Calculated properties

With DFT-HSE06, we obtain for the point defect Pt_Rh (4-fold site) in tetragonal La2Rh3CuGa4 (No. 115) (8.33% Pt doping) a N(E) within ~0.4 eV of EF of 0.566 states/eV per atom.
Calculations on the neutral point defect Zr_Ir (14-fold site) in monoclinic ZrIr (No. 11) (cell size N_atoms = 32) with HISS yield a N(E) within ~0.4 eV of EF of 0.406 states/eV per atom.
Calculations on the point defect Mg_Sn in NiAs-type SnCu (1 out of 16) with DFT-PBEsol yield a N(E) within ~0.4 eV of EF of 0.327 states/eV per atom.
Calculations on TaNbW6 (P4/mmm) with DFT-PBEsol yield a N(E) within ~0.4 eV of EF of 0.407 states/eV per atom.